Computed values

Crystal, Case, Method, Remark, Molecular adsorption energy (negative if bound) [eV]
amorphous SiO2 film surface with an areal OH density of 4.1/nm², "tetrakis(dimethylamido)hafnium adsorbed on a full inhibitor layer of butyltrihydroxysilane (bound by Si(nBu)(OH)3 + H* → SiC4H11O2* + H2O; 2.8 per nm²), A = 1.45 nm² per cell", optB88-vdW//r²SCAN+rVV10, not checked against measurements; one patch of a glass that a learned potential made; the slab has a lower form, -1.65
clean (0001) surface of ruthenium, "bis(cyclopentadienyl)ruthenium adsorbed on a full inhibitor layer of aniline (bound by aniline → C6H6N* + ½ H2; 1.9 per nm²), less one molecule per cell,, A = 1.57 nm² per cell", r²SCAN+rVV10, not checked against measurements, -2.40
"NH2/NH-terminated amorphous Si3N4 (4.3 NH2/nm², 4.3 NH/nm²)", "H2O adsorbed on a full inhibitor layer of trichloro(propyl)silane (bound by Si(nPr)Cl3 + H* → SiC3H7Cl2* + HCl; 2.6 per nm²), A = 1.16 nm² per cell", ωB97M-V//r²SCAN+rVV10, r2SCAN+rVV10 missed its lab check on layers' densities and losses; one patch of a glass that a learned potential made; the slab has a lower form, -0.36